Computed values

r2SCAN on HSE06 geometries predicts that Y incorporated on the Hf sublattice in o-hafnia (Pca21) (charge +1, spin 1, about C1 symmetry, nucleus: O with 2 Hf at 2.02 to 2.12 Å and 1 Y at 2.41 Å, 2.33 Å from the atom with the most spin) (remark: a lower, rearranged state exists; the defect's images may have set the spin's place; the electron may be partly the host's own) has a quadrupole coupling eQVzz/h of ¹⁷O of -5.78 MHz and a net spin on the atom (in its Voronoi cell) of 0.369 electrons.
DD-r2SCAN predicts that Hf incorporated on the Al sublattice adjacent to Ge incorporated on the Al sublattice in sapphire (aluminum oxide) (lowest-energy configuration for each charge state) (remark: the supercell may bias an open shell's anisotropy; not checked against measurements) has a lowest principal value of the elastic dipole (positive if it expands the crystal) (charge -1, Fermi level at the valence band top) of 20.0 eV, a middle principal value of the elastic dipole (positive if it expands the crystal) (charge -1, Fermi level at the valence band top) of 50.5 eV and a highest principal value of the elastic dipole (positive if it expands the crystal) (charge -1, Fermi level at the valence band top) of 50.5 eV.
DFT-HSE06 predicts that Fe on Ga's site next to interstitial N in wurtzite GaN (P63mc) (charge +1, spin 5/2, about C1 symmetry, nucleus: N with 1 N at 1.25 Å, 1 Fe at 1.90 Å and 1 Ga at 1.91 Å, part of the defect, 1.9 Å from the atom with the most spin) (remark: a state with opposed spins is lower; not HSE06's ground state) has an isotropic ¹⁴N hyperfine coupling a of 7.01 MHz, an axial ¹⁴N hyperfine coupling b (A∥ = a + 2b) of 7.02 MHz, a net spin on the atom (in its Voronoi cell) of 0.424 electrons, a net s spin on the atom (in its PAW sphere) of 0.016 electrons and a net p spin on the atom (in its PAW sphere) of 0.283 electrons.
LAK on r2SCAN geometries predicts that an O atom (bonded to 3 In and 1 Zn; 3.73 Å from the defect) at interstitial H (charge +1; as a hydroxyl; nearest metals In at 2.6 Å, In at 2.6 Å, Zn at 2.7 Å, In at 2.8 Å and In at 3.3 Å) in amorphous In-Ga-Zn oxide (In:Ga:Zn = 10:1:1) (remark: such values missed their lab check; a learned potential made the glass) has a quadrupole coupling C_Q of ¹⁷O of 2.05 MHz.
DD-PBE0 on HSE06 geometries predicts that interstitial Ta in zinc-blende GaAs (F-43m) (charge +1, spin 1, about C3v symmetry, nucleus: Ta with 4 Ga at 2.52 to 2.70 Å and 6 As at 2.83 to 2.89 Å, part of the defect and with the most spin) has a net spin on the atom (in its Voronoi cell) of 1.157 electrons.
r2SCAN+rVV10 predicts that the band of the Si-O stretch of OH bonded to Si (the 3rd highest in wavenumber of 3 such; one mode per cell) at the reacting site before the step O-H* + O-SiMe2(NMe2)* → (O)2SiMe2* + HNMe2 (earlier: SiMe2(NMe2)2 binds at O-H and loses NMe2 as HNMe2) on amorphous SiO2 with 4.1 OH per nm² (1.5 nm² cell) (remark: not checked against measurements; one small patch, and a learned potential made the glass) has an infrared intensity (per cell, field normal to the surface) of 8.2 km/mol.
DFT-r2SCAN predicts that a Zn atom (bonded to 4 O; 3.05 Å from the defect) (the lower in coupling of 2 such) at interstitial H (charge +1; as a hydroxyl; nearest metals In at 2.6 Å, In at 2.7 Å, In at 2.8 Å, Zn at 3.0 Å and In at 3.1 Å) in amorphous In-Zn oxide (In:Zn = 1:1) (remark: such values missed their lab check; a learned potential made the glass) has a quadrupole coupling C_Q of ⁶⁷Zn of -28.2 MHz and a field-gradient asymmetry η of 0.24.
r2SCAN+rVV10 predicts that a single Co adatom on Cu(100) with Ta in a quarter of its top layer (remark: not checked against measurements; a lower route may have been missed; the adatom is metastable, as it's lower once it enters or rearranges the surface; it may sink or react before it hops; the adatom is partly embedded, or the surface buckles under it; the added element's arrangement is assumed) has a hopping diffusion barrier in the easiest direction of 0.621 eV.
PBE0-D3(BJ)/SMD//B3LYP-D4 predicts that acid hydrolysis of the Si–O bond in the low-k organosilicate cluster model Si(CH3)(OH)2-OH by aqueous H3O⁺ (3 additional explicit H₂O, etchant at 1 mol L⁻¹, associative reaction path) (remark: this method missed its lab check; the change with temperature is unreliable; probably too high, as the hydronium must stay beside the bond) has a log10 of the Eyring rate per bond in s⁻¹ (80 °C, 1 mol/L of etchant) of -0.7 and a log10 of the Eyring rate per bond in s⁻¹ (160 °C, 1 mol/L of etchant) of 0.0.
transition-state theory with Eckart tunneling on CCSD(T)//ωB97X-D3(BJ) gives the gas-phase insertion SiF4 + GeH2 → GeH2FSiF3 (remark: the same calculation in ωB97M-V missed its lab check on rates; may be far slower at low pressure; its basis overbinds saddles with such heavy atoms, so the barrier is probably too low) a log10 of the rate constant in cm³ molecule⁻¹ s⁻¹ (100 °C, high-pressure limit) of -21.3, a log10 of the rate constant in cm³ molecule⁻¹ s⁻¹ (200 °C, high-pressure limit) of -19.5, a log10 of the rate constant in cm³ molecule⁻¹ s⁻¹ (300 °C, high-pressure limit) of -18.3 and a log10 of the rate constant in cm³ molecule⁻¹ s⁻¹ (400 °C, high-pressure limit) of -17.4.
HSE06 ΔSCF on r2SCAN+rVV10 geometries predicts that an F atom (bonded to C; one of 4 alike) of intact adsorbed hexafluorobutadiene on clean anatase-TiO2(101) slab (coverage 0.86 × 10¹⁴ cm⁻²) (remark: not checked against measurements; at best metastable, as a reacted form is lower) has a core-level F 1s binding-energy shift (relative to F bonded to C in gaseous C4F6, F-C 1.31 Å) of -0.30 eV.
B2GP-PLYP-D3(BJ)//ωB97X-D3(BJ) gives the gas-phase dissociative ionization e⁻ + ScCl2(NEt2) → ScCl(NEt2)⁺ + Cl + 2 e⁻ (remark: not checked against measurements) a thermochemical threshold energy at 0 K of 11.05 eV.
r2SCAN+rVV10 predicts that a W atom (in Cl4W; bonded to 4 Cl, and to 3 Rh of the surface) of the adsorbed product of the step WCl5 → WCl4* + Cl* on pristine Rh(111) (coverage 1.01 × 10¹⁴ cm⁻²) (remark: the product may have lower forms) has a shortest bond length W-Cl of 2.29 Å, a longest bond length W-Cl of 2.45 Å, a shortest bond length W-Rh (to the surface) of 2.29 Å, a longest bond length W-Rh (to the surface) of 2.74 Å and a height above the adsorbate-free surface's top heavy atom of 2.1 Å.
r2SCAN + T-matrix and Boltzmann transport gives interstitial Mg in α-gallium(III) oxide (R-3c) (defects of charge +2, no scattering by free electrons or holes, mean over crystal directions) (remark: this method missed its lab check on dopants that give free carriers; the defect's scattering is probably a little low) a lattice thermal conductivity at 300 K (1e17 defects/cm³) of 16.3 W/(m K), a lattice thermal conductivity at 300 K (1e18 defects/cm³) of 16.3 W/(m K), a lattice thermal conductivity at 300 K (1e19 defects/cm³) of 15.9 W/(m K), a lattice thermal conductivity at 300 K (1e20 defects/cm³) of 13.4 W/(m K) and a lattice thermal conductivity at 300 K (1e21 defects/cm³) of 7.76 W/(m K).
DD-r2SCAN gives Fe incorporated on the La sublattice in A-type lanthana (net magnetization 5 μB (q = 0), 4 μB (q = -1)) (remark: one vibration describes it poorly; such values missed their lab check) a Huang Rhys factor (charge 0, from the geometry of charge -1) of 35, an effective phonon energy (charge 0, along the 0/-1 configuration coordinate) of 53 meV, a Huang Rhys factor (charge -1, from the geometry of charge 0) of 50 and an effective phonon energy (charge -1, along the 0/-1 configuration coordinate) of 23 meV.
DFT-r2SCAN gives ZrN (Fm-3m) (in tension along [221], other stresses relaxed) a transverse strain (perpendicular to the load and to [1-10], at 1% tensile strain) of -0.2 %, a transverse strain (perpendicular to the load and to [1-10], at 2.5% tensile strain) of -0.5 %, a transverse strain (perpendicular to the load and to [1-10], at 5% tensile strain) of -0.9 %, a transverse strain (perpendicular to the load and to [1-10], at 7.5% tensile strain) of -1.4 %, a transverse strain (perpendicular to the load and to [1-10], at 10% tensile strain) of -1.9 % and a transverse strain (perpendicular to the load and to [1-10], at 12.5% tensile strain) of -2.4 %.
r2SCAN+rVV10 gives CH4 on clean Ag(111) (adsorbed without dissociation, 0.87/nm²) a net Bader charge on the adsorbate of -0.02 e and a work function change on adsorption of -0.11 eV.
DFT-PBEsol gives substitutional C on an Si site at the coincidence interface between tetragonal MoSi2(110) and N-terminated hexagonal wurtzite AlN(000-1) (1 solute per 0.71 nm², 4:9 surface unit cell match, twist angle 0.1°, AlN strain -2.8% and -3.1%) (remark: the same calculation in r2SCAN missed its lab check; an idealized interface, with no sites tried inside the AlN; the conductor would break within itself first; the fracture surfaces are metastable) a Rice-Wang change in the work of separation per solute atom (negative if embrittling) (solute on the MoSi2 fracture surface) of -1.56 eV.
BEEF-vdW on rev-vdW-DF2 geometries predicts that an ordered monolayer of the alcohol C4H10O (R-OH → RO* + H*, R = butyl, H* on a surface anion) on bare RuO2(110) (2.55 molecules per nm², 1 per cell) (remark: not checked against measurements; r2SCAN+rVV10's magnetism here may be an artefact; without spin, though the layer may be magnetic) has a reaction energy per molecule (from the uncoated surface and the gas, negative if favourable) of -1.62 eV.
LC-ωPBE-D3(BJ)/SMD//B3LYP-D4 predicts that Si-O scission by HF(aq) in SiF3-OAl(OH)2(H2O) (Al silicate cluster) (3 additional explicit H₂O, etchant at 1 mol L⁻¹, associative reaction path) (remark: this method missed its lab check; in ωB97M-V/SMD it lies below a neighboring minimum, so is no barrier from that side; includes the metal's uptake of water; the metal may hold too few waters; forms with a further bridge, which can be much lower, were left out) has a Gibbs energy of the fourth transition state relative to the separated reactants (H transfer, 25 °C) of -27.0 kJ/mol.
r2SCAN+rVV10 predicts that a neutral Y atom on In's site in clean InN (10-10) (periodic surface cell, 1.61 nm²) has a mean length of the Y atom's bonds to the host (in the top atomic layer) of 2.18 Å, a mean length of the Y atom's bonds to the host (in the second atomic layer) of 2.23 Å, a mean length of the Y atom's bonds to the host (in the third atomic layer) of 2.25 Å, a mean length of the Y atom's bonds to the host (in the fourth atomic layer) of 2.23 Å and a mean length of the Y atom's bonds to the host (in the sixth atomic layer) of 2.23 Å.
harmonic transition-state theory on optB88-vdW//rev-vdW-DF2 gives the reaction MoH2Cp2* + H* → MoH2(Cp)* + CpH* on Mo(321) (remark: the same calculation in rev-vdW-DF2 missed its lab check on barriers; an adsorbate's ring lies on the surface, and has nearly left its metal; only an estimate, as no saddle converged) a log10 of the forward rate constant in s⁻¹ (200 °C, per site at unit coverages) of -5.8, a log10 of the forward rate constant in s⁻¹ (300 °C, per site at unit coverages) of -2.6 and a log10 of the forward rate constant in s⁻¹ (400 °C, per site at unit coverages) of -0.4.
DFT-r2SCAN predicts that a Ga atom (bonded to 4 O; 3.99 Å from the defect) at an O vacancy (charge 0; the missing O was bonded to 1 In, 1 Ga and 2 Zn; nearest metals Zn at 1.6 Å, Zn at 1.6 Å, In at 2.0 Å, Ga at 2.3 Å and Zn at 3.3 Å) in a-InGaZnO (In:Ga:Zn = 2:1:3) (remark: such values missed their lab check; a learned potential made the glass) has a quadrupole coupling C_Q of ⁷¹Ga of 13.2 MHz and a field-gradient asymmetry η of 0.79.
transition-state theory on PBE0-D3(BJ) gives the gas-phase reaction Hf(NEtMe)(OMe)3 → HfH(OMe)3 + MeN=CHMe (remark: not checked against measurements; the saddle lies below the separated products) a log10 of the high-pressure rate constant in s⁻¹ (300 °C) of -2.9 and a log10 of the high-pressure rate constant in s⁻¹ (400 °C) of -0.5.
DFT-r2SCAN predicts that interstitial In (In_i) diffusion in zircon-type hafnium silicate (path: the lowest for long-range travel along one line, charge +1) (remark: not checked against measurements) has a migration barrier of 0.18 eV.
DFT-r2SCAN gives an O atom (bonded to 1 In and 2 Ga; 2.70 Å from the defect) at an O vacancy (charge +2; the missing O was bonded to 3 Ga; nearest metals Ga at 2.2 Å, Ga at 2.3 Å, Ga at 2.3 Å, Ga at 3.4 Å and In at 3.4 Å) in amorphous In-Ga oxide (In:Ga = 1:5) (remark: not checked against measurements; a learned potential made the glass; without the cell's charged background, about 0.2 eV higher per unit of positive charge; with the core hole its sign may differ) an initial-state O 1s binding-energy shift (relative to its element's mean in the defect-free film) of 0.23 eV and an initial-state O 1s binding-energy shift (relative to the same atom without the defect) of 0.35 eV.
DFT-HSE06 predicts that an added O atom (bonded to 1 O at 1.45 Å, 1 Zn at 2.12 Å and 1 Hf at 2.21 Å; 1.0 Å into the amorphous HfO2 from the interface) at interstitial O (charge 0; 1.0 Å into the amorphous HfO2 from the interface) in a stack of amorphous HfO2 on amorphous In3GaZn2O8 (remark: one small model of the interface) has an intrinsic-atomic-orbital (IAO) charge of O (ground state) of -0.55 e.
LAK on r2SCAN geometries gives Li-substituted CdTe (F-43m, 6.25% Li occupancy on the Cd site, 9.0×10²⁰ cm⁻³) (periodically repeated neutral impurity, at the pure host's r2SCAN+rVV10 lattice constants, SOC not included) (remark: the same calculation in HSE06 missed its lab check) a calculated change in the band gap (undoped host with as many holes in jellium) of 0.014 eV, a rise of the absorption edge (undoped host with as many holes in jellium) of 0.385 eV, an optical effective mass (undoped host with as many holes in jellium) of 0.649 m_e and a unscreened plasma energy (undoped host with as many holes in jellium) of 1.39 eV.
optB88-vdW//rev-vdW-DF2 predicts that the reaction Al(CH3)2Cl* → Al(CH3)Cl* + CH3* on Al-terminated RuAl(100) precovered with 1.9 dmbd per nm² (1.61 nm² cell, dmbd: 2,3-dimethylbutadiene) (remark: the same calculation in rev-vdW-DF2 missed its lab check on clean surfaces' barriers; the clean surface's cell may differ in width) has an energy of the transition state less that on the clean surface, both relative to the gas of 0.15 eV.
DFT-r2SCAN gives Ge incorporated on the Ru sublattice in RuTi (Pm-3m) (remark: not checked against measurements) a solution energy (against bulk Ge and bulk Ru) of 1.35 eV.
r2SCAN+rVV10//rev-vdW-DF2 predicts that gaseous ZnC11H23NO in the saturated vapor over solid Zn2(C9H18NO)2(Et)2 (C9H18NO has SMILES CC1(C)CCCC(C)(C)N1[O-]) (molecular crystal, space group P-1, 1 formula unit per primitive cell, one ordered component of a disordered crystal) (remark: the same calculation in rev-vdW-DF2 missed its lab check on differences between like compounds; melting and decomposition are ignored) has a mole fraction (at the temperature where the vapor pressure is 1 Torr) of 0.063.
DFT-r2SCAN gives Cl on C's site next to Sc on Si's site in 4H-SiC (P63mc) (in its lowest form at each charge) (remark: not checked against measurements) a relaxation volume (charge +1, Fermi level at the valence band top) of 20.0 Å³, a relaxation volume (charge +1, Fermi level at the conduction band bottom) of 20.4 Å³, a slope of the formation energy with tensile biaxial strain in the (001) plane (charge +1, Fermi level at the valence band top) of -716 meV/%, a slope of the formation energy with tensile strain under uniaxial stress along [100] (charge +1, Fermi level at the valence band top, minimum over orientations) of -291 meV/% and a slope of the formation energy with tensile strain under uniaxial stress along [100] (charge +1, Fermi level at the valence band top, maximum over orientations) of -278 meV/%.